Simulation summary

crystal; system; method; remark; adsorption energy before reaction (negative if bound) [eV]; reaction energy (from the separated reactants to the separated products) [eV]; reaction energy (from the separated reactants to the adsorbed products, before desorption) [eV]; desorption energy of the gaseous product [eV]
crystalline SiO2 in the α-cristobalite form, (101) face, with 4.9 F atoms/nm²; ligand transfer F* + HBr → Br* + HF, which hands Br to a top Si atom (originally bonded to 3 O and 1 F), 1.63 nm² surface cell; ωB97M-V//r2SCAN+rVV10 with a CCSD(T) cluster correction; not checked against measurements; -0.22; 0.61; 0.43; 0.18